Relaxed structures from a DFT study of Co substituting for Al at the Σ3 (112)[1-10] symmetric tilt grain boundary in L12 Al3Sc

They can include metastable forms and reference structures, such as a clean host or a free molecule. Learned potentials proposed many of the starting structures, and made any amorphous part.

A periodic cell (Al179CoSc60, net moment 1.1 μB), relaxed in r2SCAN with the first 40 atoms held:
240
Lattice="11.5587 7.0782 0 -11.5587 7.0782 0 0 0 25.6101" pbc="T T T"
Sc 0 2.244 0.125
Sc 0 9.322 0.125
Al -7.167 4.613 0.354
Al -4.392 4.613 0.354
Al 4.392 4.613 0.354
Al 7.167 4.613 0.354
Al -1.486 4.699 0.416
Al 1.485 4.699 0.416
Al -1.486 11.777 0.416
Al 1.485 11.777 0.416
Sc -2.957 2.21 0.86
Sc 2.957 2.21 0.86
Al -5.78 9.195 0.866
Al 5.779 9.195 0.866
Sc -2.957 9.288 0.86
Sc 2.957 9.288 0.86
Al -10.169 7.025 1.826
Al -1.39 7.025 1.826
Al 1.39 7.025 1.826
Al 10.169 7.025 1.826
Al -7.186 6.944 1.862
Al -4.374 6.944 1.862
Al 4.373 6.943 1.862
Al 7.185 6.943 1.862
Al -5.78 4.835 23.697
Sc -2.883 4.805 23.654
Sc 2.883 4.805 23.654
Al 5.779 4.835 23.697
Sc -2.883 11.883 23.654
Sc 2.883 11.883 23.654
Al 0 4.733 23.753
Al 0 11.811 23.753
Al -9.997 7.127 24.718
Al -1.562 7.127 24.718
Al 1.562 7.127 24.718
Al 9.997 7.127 24.718
Al -7.208 7.172 24.718
Al -4.351 7.172 24.718
Al 4.351 7.172 24.718
Al 7.208 7.172 24.718
Al -2.9 4.566 2.748
Al 2.902 4.563 2.746
Al -2.9 11.642 2.747
Al 2.902 11.643 2.748
Sc -5.779 4.557 2.781
Sc 0.001 4.608 2.778
Sc 5.78 4.557 2.778
Sc 0.001 11.687 2.779
Al -1.421 2.21 3.414
Al 1.427 2.214 3.42
Al -1.427 9.29 3.42
Al 1.422 9.29 3.414
Al -7.222 9.272 3.479
Al -4.335 9.273 3.481
Al 4.336 9.27 3.475
Al 7.224 9.271 3.476
Al 5.78 6.946 4.36
Sc -8.672 6.957 4.366
Al -5.779 6.954 4.362
Sc -2.884 6.958 4.368
Al 0.001 6.969 4.355
Sc 2.885 6.952 4.358
Sc 8.675 6.953 4.36
Al 0.001 14.047 4.356
Al -7.222 4.601 5.237
Al -4.332 4.601 5.236
Al -1.442 4.608 5.227
Al 1.449 4.603 5.226
Al 4.333 4.59 5.235
Al 7.229 4.59 5.233
Al -1.445 11.682 5.228
Al 1.445 11.685 5.226
Al -2.881 2.236 5.99
Sc 0.001 2.239 5.98
Al 2.892 2.237 6.011
Sc -5.778 9.299 6.017
Al -2.889 9.314 6.011
Sc 0 9.317 5.981
Al 2.884 9.315 5.991
Sc 5.781 9.295 6.001
Al -10.128 6.939 6.871
Al -1.427 6.94 6.872
Al 1.447 6.941 6.873
Al 4.329 6.926 6.872
Al 7.232 6.926 6.872
Al 10.116 6.942 6.873
Al -7.235 6.951 6.882
Al -4.322 6.95 6.881
Al 5.781 4.568 7.745
Al -5.777 4.567 7.761
Sc -2.893 4.587 7.769
Al 0.003 4.592 7.752
Sc 2.902 4.577 7.784
Sc -2.898 11.656 7.784
Al 0.001 11.67 7.753
Sc 2.897 11.664 7.77
Al -1.44 2.216 8.479
Al 1.434 2.214 8.472
Al -1.43 9.292 8.473
Al 1.444 9.295 8.479
Al 4.335 9.266 8.469
Al 7.226 9.266 8.47
Al -7.155 9.312 8.589
Al -4.401 9.312 8.591
Sc -5.779 6.933 9.35
Al -8.665 6.928 9.375
Al -2.89 6.93 9.374
Al 2.914 6.915 9.393
Sc 5.78 6.894 9.354
Al 8.648 6.915 9.393
Sc 0.014 6.955 9.41
Sc -0.011 14.033 9.41
Al -1.491 4.674 10.376
Al 1.519 4.676 10.396
Al -1.515 11.754 10.396
Al 1.494 11.75 10.375
Al 4.439 4.476 10.535
Al 7.123 4.477 10.54
Al -7.2 4.665 10.521
Al -4.355 4.667 10.521
Sc -2.898 2.247 10.845
Sc 2.835 2.231 10.84
Sc -2.832 9.311 10.84
Sc 2.9 9.324 10.846
Al -0.018 2.33 10.943
Co -5.782 9.133 10.913
Al 5.78 9.289 10.895
Al 0.02 9.407 10.943
Al 4.355 6.918 11.91
Al 7.204 6.917 11.909
Al -10.001 7.013 11.911
Al -1.555 7.012 11.91
Al 1.563 7.019 11.923
Al 9.996 7.018 11.922
Al -7.191 7.072 11.875
Al -4.365 7.073 11.874
Sc -0.001 4.829 12.932
Sc 0.005 11.908 12.932
Al -7.098 9.615 13.016
Al -4.46 9.613 13.015
Al 4.399 9.553 13.149
Al 7.161 9.552 13.149
Al -1.496 2.378 13.215
Al 1.484 2.374 13.21
Al -1.478 9.451 13.209
Al 1.5 9.457 13.216
Sc -2.964 4.893 13.65
Al -5.779 5.006 13.634
Sc 2.952 4.864 13.671
Al 5.78 4.997 13.688
Sc -2.953 11.941 13.667
Sc 2.965 11.971 13.652
Al -10.173 7.14 14.627
Al -1.384 7.14 14.625
Al 1.39 7.138 14.632
Al 10.17 7.139 14.631
Al -7.189 7.262 14.64
Al -4.367 7.262 14.638
Al 4.373 7.229 14.664
Al 7.188 7.229 14.664
Al -2.904 2.528 15.543
Al 2.913 2.515 15.518
Sc -5.779 9.627 15.546
Al -2.914 9.594 15.514
Al 2.904 9.605 15.543
Sc 0.001 2.476 15.574
Sc -0.001 9.553 15.574
Sc 5.78 9.618 15.575
Al -1.423 4.873 16.207
Al 1.425 4.867 16.214
Al -1.424 11.945 16.214
Al 1.425 11.952 16.207
Al -7.219 4.906 16.261
Al -4.34 4.908 16.259
Al 4.332 4.892 16.276
Al 7.226 4.892 16.274
Al 0.001 0.107 17.149
Sc -8.672 7.21 17.148
Al -5.779 7.218 17.141
Sc -2.887 7.212 17.146
Al -0.002 7.185 17.149
Sc 2.883 7.206 17.16
Al 5.779 7.21 17.154
Sc 8.675 7.207 17.159
Al -1.444 2.472 18.021
Al 1.45 2.472 18.017
Al 1.444 9.549 18.022
Al -7.225 9.563 18.015
Al -4.336 9.563 18.017
Al -1.451 9.551 18.016
Al 4.332 9.561 18.028
Al 7.224 9.561 18.029
Al -2.883 4.84 18.784
Sc 0.001 4.833 18.778
Al 2.882 4.838 18.79
Sc -5.78 4.856 18.796
Sc 5.779 4.855 18.802
Al -2.882 11.916 18.79
Sc 0 11.911 18.778
Al 2.882 11.918 18.784
Al -10.118 7.201 19.667
Al -7.231 7.217 19.655
Al -4.328 7.217 19.655
Al -1.442 7.203 19.667
Al 1.438 7.2 19.671
Al 4.328 7.215 19.662
Al 7.23 7.216 19.661
Al 10.12 7.202 19.67
Al 0 2.469 20.549
Al -0.002 9.546 20.548
Al -5.78 9.574 20.546
Sc -2.894 2.479 20.566
Sc 2.894 2.479 20.566
Sc -2.896 9.557 20.564
Sc 2.892 9.557 20.566
Al 5.778 9.577 20.554
Al -1.433 4.843 21.28
Al 1.43 4.842 21.282
Al -7.229 4.868 21.273
Al -4.329 4.869 21.271
Al 4.33 4.867 21.276
Al 7.229 4.867 21.274
Al -1.432 11.919 21.282
Al 1.432 11.922 21.28
Sc -5.779 7.214 22.137
Sc 5.779 7.213 22.14
Sc 0 0.103 22.207
Al -8.656 7.207 22.187
Al -2.903 7.207 22.186
Sc -0.001 7.181 22.208
Al 2.902 7.208 22.189
Al 8.656 7.207 22.188
Al -1.494 2.385 23.177
Al 1.493 2.385 23.177
Al -1.495 9.463 23.177
Al 1.492 9.463 23.177
Al -7.2 9.496 23.288
Al -4.36 9.497 23.285
Al 4.358 9.496 23.288
Al 7.198 9.498 23.287

A periodic cell (Al179CoSc60, net moment 1.4 μB), relaxed in r2SCAN with the first 40 atoms held:
240
Lattice="11.5587 7.0782 0 -11.5587 7.0782 0 0 0 25.6101" pbc="T T T"
Sc 0 2.244 0.125
Sc 0 9.322 0.125
Al -7.167 4.613 0.354
Al -4.392 4.613 0.354
Al 4.392 4.613 0.354
Al 7.167 4.613 0.354
Al -1.486 4.699 0.416
Al 1.485 4.699 0.416
Al -1.486 11.777 0.416
Al 1.485 11.777 0.416
Sc -2.957 2.21 0.86
Sc 2.957 2.21 0.86
Al -5.78 9.195 0.866
Al 5.779 9.195 0.866
Sc -2.957 9.288 0.86
Sc 2.957 9.288 0.86
Al -10.169 7.025 1.826
Al -1.39 7.025 1.826
Al 1.39 7.025 1.826
Al 10.169 7.025 1.826
Al -7.186 6.944 1.862
Al -4.374 6.944 1.862
Al 4.373 6.943 1.862
Al 7.185 6.943 1.862
Al -5.78 4.835 23.697
Sc -2.883 4.805 23.654
Sc 2.883 4.805 23.654
Al 5.779 4.835 23.697
Sc -2.883 11.883 23.654
Sc 2.883 11.883 23.654
Al 0 4.733 23.753
Al 0 11.811 23.753
Al -9.997 7.127 24.718
Al -1.562 7.127 24.718
Al 1.562 7.127 24.718
Al 9.997 7.127 24.718
Al -7.208 7.172 24.718
Al -4.351 7.172 24.718
Al 4.351 7.172 24.718
Al 7.208 7.172 24.718
Al -2.9 4.572 2.749
Al 2.902 4.57 2.746
Al -2.899 11.649 2.747
Al 2.902 11.648 2.748
Sc -5.778 4.564 2.782
Sc 0.001 4.615 2.781
Sc 5.78 4.561 2.779
Sc 0.001 11.693 2.78
Al -1.424 2.219 3.413
Al 1.424 2.22 3.414
Al -1.424 9.297 3.415
Al 1.423 9.298 3.414
Al -7.221 9.278 3.477
Al -4.335 9.279 3.478
Al 4.337 9.277 3.473
Al 7.225 9.28 3.475
Sc -8.673 6.964 4.362
Al -5.778 6.961 4.363
Sc -2.884 6.968 4.368
Al 0 6.981 4.355
Sc 2.884 6.964 4.358
Al 5.78 6.959 4.357
Sc 8.676 6.965 4.361
Al 0.002 14.059 4.354
Al -7.221 4.611 5.238
Al -4.331 4.613 5.238
Al -1.445 4.621 5.23
Al 1.447 4.619 5.225
Al 4.336 4.608 5.232
Al 7.229 4.607 5.231
Al -1.443 11.697 5.228
Al 1.448 11.696 5.226
Al -2.88 2.255 5.991
Sc 0.002 2.255 5.98
Al 2.887 2.25 5.998
Sc -5.776 9.313 6.013
Al -2.882 9.33 6.002
Sc -0.001 9.332 5.984
Al 2.883 9.329 5.992
Sc 5.782 9.312 6.003
Al 4.329 6.95 6.862
Al -10.116 6.963 6.873
Al -7.229 6.954 6.876
Al -4.326 6.956 6.882
Al -1.44 6.967 6.881
Al 1.442 6.964 6.872
Al 7.234 6.951 6.865
Al 10.121 6.965 6.871
Al -5.778 4.592 7.768
Sc -2.895 4.614 7.785
Al 0 4.617 7.753
Sc 2.896 4.605 7.764
Al 5.779 4.586 7.753
Sc -2.895 11.686 7.774
Al 0.002 11.691 7.753
Sc 2.896 11.682 7.772
Al -1.431 2.242 8.48
Al 1.438 2.243 8.486
Al -7.215 9.308 8.502
Al -4.333 9.309 8.507
Al -1.433 9.321 8.498
Al 1.432 9.32 8.486
Al 4.333 9.292 8.475
Al 7.229 9.297 8.475
Sc 5.783 6.939 9.342
Al 2.906 6.944 9.388
Al -8.649 6.953 9.393
Sc -5.776 6.962 9.364
Al -2.903 6.965 9.415
Sc 0.005 6.978 9.408
Al 8.663 6.956 9.386
Sc 0.007 14.059 9.402
Al -1.49 4.698 10.384
Al 1.497 4.689 10.372
Al -1.48 11.774 10.366
Al 1.497 11.765 10.375
Al 4.358 4.639 10.461
Al -7.196 4.66 10.502
Al 7.203 4.662 10.522
Al -4.357 4.707 10.578
Sc -2.883 2.281 10.848
Al 0.001 2.342 10.95
Sc 2.886 2.269 10.865
Sc 2.888 9.342 10.851
Al 5.781 9.316 10.893
Sc -2.88 9.373 10.896
Al -5.727 9.348 10.999
Al 0 9.415 10.968
Al -10.005 7.02 11.914
Al -7.218 6.994 11.914
Al -1.543 7.023 11.917
Al 1.565 7.02 11.914
Al 4.364 6.956 11.921
Al 7.222 6.996 11.911
Al 10.013 7.028 11.903
Al -4.343 7.119 11.96
Sc 0.013 4.817 12.931
Sc -0.002 11.89 12.926
Al -1.484 2.37 13.219
Al 1.485 2.36 13.225
Al -1.521 9.419 13.234
Al 1.496 9.444 13.224
Al -7.113 9.519 13.174
Al 4.403 9.543 13.154
Al 7.164 9.546 13.153
Co -4.403 9.627 13.189
Al 5.8 4.848 13.628
Al -5.771 4.996 13.639
Sc -2.976 11.895 13.587
Sc 2.964 4.846 13.66
Sc -2.957 4.881 13.653
Sc 2.959 11.943 13.662
Al -10.175 7.118 14.63
Al -1.368 7.117 14.633
Al 1.401 7.117 14.629
Al 10.165 7.111 14.615
Al 7.182 7.183 14.644
Al -4.34 7.326 14.597
Al -7.181 7.212 14.669
Al 4.388 7.191 14.654
Al -2.902 2.503 15.539
Al 2.901 2.497 15.546
Al -2.948 9.581 15.453
Al 2.91 9.577 15.545
Sc -0.001 2.453 15.582
Sc 0.007 9.525 15.581
Sc -5.785 9.594 15.582
Sc 5.786 9.591 15.573
Al 1.426 4.849 16.21
Al -4.34 4.899 16.248
Al -1.423 4.853 16.206
Al -1.438 11.909 16.187
Al 1.42 11.926 16.206
Al -7.225 4.87 16.271
Al 4.341 4.87 16.27
Al 7.229 4.865 16.259
Al -0.004 0.082 17.144
Al -5.773 7.195 17.142
Sc -2.883 7.196 17.142
Sc -8.677 7.182 17.158
Al 0.002 7.167 17.152
Sc 2.891 7.183 17.156
Al 5.784 7.189 17.153
Sc 8.673 7.184 17.151
Al 1.444 2.449 18.025
Al -1.446 2.451 18.022
Al -7.228 9.541 18.03
Al -4.327 9.546 18.015
Al -1.452 9.532 18.008
Al 1.449 9.529 18.021
Al 4.336 9.541 18.025
Al 7.228 9.545 18.024
Sc -5.777 4.843 18.793
Al -2.88 4.826 18.782
Sc 0.001 4.815 18.777
Al 2.883 4.821 18.789
Sc 5.783 4.839 18.796
Al -2.882 11.901 18.786
Sc -0.003 11.89 18.769
Al 2.881 11.898 18.788
Al -10.122 7.184 19.671
Al -7.231 7.201 19.658
Al -4.325 7.204 19.655
Al -1.439 7.189 19.665
Al 1.441 7.185 19.67
Al 4.33 7.2 19.66
Al 7.232 7.202 19.659
Al 10.118 7.185 19.667
Al -0.001 9.534 20.544
Al -5.779 9.564 20.549
Al 5.78 9.565 20.55
Sc -2.892 2.468 20.564
Al -0.001 2.457 20.55
Sc 2.893 2.466 20.566
Sc -2.893 9.546 20.557
Sc 2.894 9.545 20.565
Al -1.434 4.834 21.279
Al 1.432 4.833 21.281
Al -7.228 4.857 21.273
Al -4.327 4.86 21.27
Al 4.331 4.858 21.275
Al 7.231 4.857 21.273
Al -1.432 11.909 21.279
Al 1.43 11.909 21.28
Sc -5.778 7.207 22.137
Sc 5.78 7.207 22.139
Sc -0.001 0.096 22.209
Al -8.656 7.201 22.186
Al -2.902 7.202 22.183
Sc 0.001 7.174 22.208
Al 2.904 7.202 22.188
Al 8.656 7.201 22.186
Al -1.494 2.382 23.175
Al 1.493 2.382 23.176
Al -1.493 9.461 23.171
Al 1.492 9.461 23.174
Al -7.2 9.494 23.283
Al -4.359 9.495 23.28
Al 4.358 9.494 23.284
Al 7.199 9.495 23.283

A periodic cell (Al179CoSc60, net moment 1.3 μB), relaxed in r2SCAN with the first 40 atoms held:
240
Lattice="11.5587 7.0782 0 -11.5587 7.0782 0 0 0 25.6101" pbc="T T T"
Sc 0 2.244 0.125
Sc 0 9.322 0.125
Al -7.167 4.613 0.354
Al -4.392 4.613 0.354
Al 4.392 4.613 0.354
Al 7.167 4.613 0.354
Al -1.486 4.699 0.416
Al 1.485 4.699 0.416
Al -1.486 11.777 0.416
Al 1.485 11.777 0.416
Sc -2.957 2.21 0.86
Sc 2.957 2.21 0.86
Al -5.78 9.195 0.866
Al 5.779 9.195 0.866
Sc -2.957 9.288 0.86
Sc 2.957 9.288 0.86
Al -10.169 7.025 1.826
Al -1.39 7.025 1.826
Al 1.39 7.025 1.826
Al 10.169 7.025 1.826
Al -7.186 6.944 1.862
Al -4.374 6.944 1.862
Al 4.373 6.943 1.862
Al 7.185 6.943 1.862
Al -5.78 4.835 23.697
Sc -2.883 4.805 23.654
Sc 2.883 4.805 23.654
Al 5.779 4.835 23.697
Sc -2.883 11.883 23.654
Sc 2.883 11.883 23.654
Al 0 4.733 23.753
Al 0 11.811 23.753
Al -9.997 7.127 24.718
Al -1.562 7.127 24.718
Al 1.562 7.127 24.718
Al 9.997 7.127 24.718
Al -7.208 7.172 24.718
Al -4.351 7.172 24.718
Al 4.351 7.172 24.718
Al 7.208 7.172 24.718
Al -2.9 4.567 2.747
Al 2.9 4.567 2.749
Al -2.899 11.644 2.748
Al 2.901 11.645 2.746
Sc -5.78 4.558 2.779
Sc 0 4.611 2.78
Sc 5.779 4.558 2.779
Sc 0.001 11.69 2.78
Al -1.425 2.214 3.415
Al 1.422 2.216 3.415
Al -1.421 9.291 3.414
Al 1.424 9.293 3.416
Al -7.224 9.273 3.474
Al -4.335 9.274 3.475
Al 4.334 9.273 3.476
Al 7.223 9.274 3.476
Sc -8.677 6.957 4.36
Al -5.78 6.952 4.358
Sc -2.883 6.957 4.361
Al 0.003 6.972 4.36
Sc 2.884 6.957 4.37
Al 5.779 6.952 4.36
Sc 8.675 6.959 4.362
Al -0.001 14.052 4.356
Al -7.226 4.601 5.231
Al -4.332 4.6 5.232
Al -1.443 4.613 5.23
Al 1.445 4.612 5.231
Al 4.333 4.6 5.237
Al 7.226 4.601 5.235
Al -1.443 11.69 5.229
Al 1.446 11.689 5.227
Al -2.884 2.244 5.993
Sc -0.002 2.246 5.982
Al 2.88 2.246 5.991
Sc -5.778 9.3 5.999
Al -2.877 9.32 5.991
Sc 0.004 9.322 5.985
Al 2.884 9.325 5.994
Sc 5.778 9.302 6.003
Al -7.235 6.94 6.866
Al -4.327 6.937 6.866
Al 1.441 6.948 6.888
Al 4.326 6.936 6.879
Al 7.23 6.94 6.868
Al -10.122 6.954 6.876
Al -1.435 6.952 6.88
Al 10.117 6.954 6.877
Al -5.783 4.577 7.755
Sc -2.899 4.593 7.778
Al 0.002 4.611 7.758
Sc 2.904 4.595 7.792
Al 5.783 4.567 7.766
Sc -2.893 11.672 7.778
Al 0 11.684 7.756
Sc 2.893 11.673 7.774
Al -1.437 2.233 8.485
Al 1.431 2.235 8.483
Al -7.234 9.271 8.458
Al -4.324 9.276 8.466
Al -1.426 9.305 8.483
Al 1.438 9.306 8.488
Al 4.33 9.287 8.473
Al 7.215 9.285 8.486
Sc -5.782 6.935 9.345
Sc 5.771 6.929 9.339
Al -8.661 6.943 9.393
Al -2.901 6.941 9.39
Al 8.641 6.937 9.405
Sc 0.015 6.973 9.431
Sc -0.012 14.052 9.415
Al 2.944 6.924 9.458
Al -1.495 4.69 10.386
Al 1.474 4.681 10.369
Al -1.49 11.762 10.385
Al 1.496 11.77 10.389
Al -7.191 4.641 10.51
Al -4.37 4.64 10.511
Al 7.204 4.668 10.519
Sc 2.889 2.286 10.84
Al 4.31 4.83 10.81
Sc -2.888 9.345 10.841
Sc -2.888 2.261 10.853
Al -0.003 2.339 10.949
Al 5.752 9.239 10.906
Al -5.79 9.349 10.869
Sc 2.881 9.338 10.859
Al 0.001 9.411 10.956
Al -10.006 7.035 11.912
Al -7.211 6.99 11.916
Al -4.363 6.987 11.918
Al -1.577 7.031 11.917
Al 1.754 6.97 11.941
Al 7.073 7.009 11.937
Al 9.957 7.02 11.923
Co 4.383 7.111 11.915
Sc 0.004 4.846 12.928
Sc -0.004 11.917 12.939
Al 4.383 9.447 13.144
Al -7.168 9.566 13.139
Al -4.403 9.572 13.138
Al -1.483 2.384 13.219
Al 1.485 2.377 13.213
Al 1.467 9.444 13.216
Al -1.493 9.464 13.215
Al 7.18 9.561 13.163
Al 5.748 5.079 13.5
Sc 2.969 11.925 13.637
Sc -2.953 4.879 13.669
Sc 2.943 4.873 13.666
Al -5.774 4.955 13.652
Sc -2.964 11.965 13.664
Al -10.165 7.13 14.622
Al -1.394 7.143 14.63
Al 1.382 7.133 14.636
Al 10.175 7.143 14.633
Al 4.362 7.218 14.565
Al -7.183 7.223 14.653
Al -4.377 7.23 14.66
Al 7.2 7.24 14.673
Al 2.904 2.516 15.542
Al -2.911 9.605 15.54
Al 2.906 9.587 15.536
Al -2.893 2.524 15.552
Sc 0.009 2.473 15.58
Sc -0.004 9.545 15.578
Sc -5.783 9.63 15.557
Sc 5.783 9.613 15.578
Al -1.417 4.868 16.213
Al 1.427 4.864 16.22
Al -1.42 11.947 16.21
Al 1.427 11.939 16.197
Al -7.222 4.886 16.262
Al -4.334 4.893 16.271
Al 4.342 4.903 16.255
Al 7.221 4.901 16.267
Al 0.004 0.102 17.15
Al -5.78 7.21 17.147
Sc 2.89 7.199 17.143
Al 5.78 7.205 17.133
Sc -8.673 7.198 17.154
Sc -2.885 7.205 17.155
Al 0.002 7.181 17.154
Sc 8.68 7.203 17.163
Al -1.442 2.468 18.025
Al 1.448 2.466 18.024
Al -1.445 9.545 18.023
Al 1.448 9.54 18.021
Al -7.224 9.558 18.021
Al -4.336 9.558 18.024
Al 4.333 9.553 18.022
Al 7.226 9.555 18.03
Al -2.881 4.835 18.789
Sc 0.001 4.828 18.782
Al 2.884 4.835 18.784
Sc -5.779 4.851 18.797
Sc 5.78 4.854 18.795
Al -2.881 11.91 18.787
Sc 0.004 11.905 18.775
Al 2.884 11.911 18.784
Al -10.117 7.195 19.67
Al -7.231 7.212 19.658
Al -4.327 7.214 19.659
Al -1.44 7.198 19.671
Al 1.442 7.196 19.667
Al 4.328 7.211 19.657
Al 7.231 7.212 19.659
Al 10.122 7.197 19.672
Al 0.001 9.544 20.549
Al -5.779 9.573 20.549
Sc -2.893 2.476 20.567
Al 0.001 2.466 20.552
Sc 2.894 2.475 20.565
Sc -2.893 9.554 20.566
Sc 2.894 9.553 20.565
Al 5.779 9.572 20.552
Al -1.432 4.84 21.283
Al 1.434 4.84 21.281
Al -7.229 4.865 21.274
Al -4.328 4.866 21.273
Al 4.33 4.865 21.273
Al 7.23 4.865 21.272
Al -1.431 11.917 21.281
Al 1.433 11.918 21.28
Sc -5.779 7.212 22.138
Sc 5.78 7.212 22.138
Sc 0.001 0.1 22.209
Al -8.655 7.206 22.188
Al -2.903 7.207 22.187
Sc 0.001 7.179 22.208
Al 2.903 7.205 22.186
Al 8.656 7.206 22.187
Al -1.494 2.384 23.177
Al 1.493 2.384 23.177
Al -1.493 9.463 23.177
Al 1.493 9.462 23.176
Al -7.2 9.495 23.286
Al -4.36 9.497 23.286
Al 4.358 9.495 23.289
Al 7.198 9.496 23.287
